Calculated properties

When the (010) face of lead gallium oxide (PbGa2O4) in Ama2, no. 40 is calculated with r²SCAN, the specific surface energy is 0.92 J m⁻².

We ran PBEsol on the (101) face of Zr-Al-Sn compound Zr5AlSn2 in I4/mcm, no. 140 and found that its specific surface energy is 1.78 J m⁻².

We ran r²SCAN on the (10-13) face of Au-Ga-Sn compound AuGaSn in P-6m2, no. 187 and found that its specific surface energy is 0.57 J m⁻².

When the (331) face of Hf-Mn-Ir compound Hf2MnIr in Fm-3m, no. 225 (spin-restricted) is calculated with r²SCAN, the specific surface energy is 2.78 J m⁻².